Computed values

Task: estimate the r2SCAN result for YLaAl₂O₆ (space group P-3m1) (lattice fixed to that of YLuAl₂O₆).
Answer: directionally averaged hole effective mass (harmonic mean) 1.698 m_e

Q: What does r2SCAN+D3(BJ)-ATM give for CaSrTi2O6 (space group Amm2) (-2% biaxial strain in the (001) plane)?
A: The calculated minimum vertical band gap is 2.974 eV.

Q: What does rVV10 give for GeSiP₂ (space group P3m1) (external pressure of 2 GPa)?
A: The calculated energy band gap is 0.61 eV.

Q: What does LDA give for Ga₂ScAlO₆ (space group P1) (+1% (100) biaxial strain)?
A: The directionally averaged hole effective mass (harmonic mean) is 3.726 m_e.